DFT results

Ge2ZnO3 (P4mm) | LDA | theoretical bandgap energy 0.9 eV
Cs2Pt3S2Se2 (Fmm2, no. 42), -3% uniaxial strain along [100] | LDA | theoretical bandgap energy 1.4 eV
KYCuO3 (Imm2, no. 44) | LDA | theoretical bandgap energy 0.0 eV
Mo4S3Se5 (Pm), +1% uniaxial strain along [100] | HSE06@PBE | theoretical bandgap energy 1.2 eV